r²SCAN+SOC run on InSrLiF6 [P312] finished: spin splitting of the valence band = 6 meV, conduction-band spin splitting Δc = 0.00 meV
r²SCAN+rVV10 run on U2BiCs3Se9 [P-3m1] finished: 5f-projected electron count per U site in the occupied bands = 2.9, U 5f-band center vs. VBM (occupied states) = -1.51 eV, 4p-projected electron count per Se site in the occupied bands = 4.4, Se 4p-band center vs. VBM (occupied states) = -2.02 eV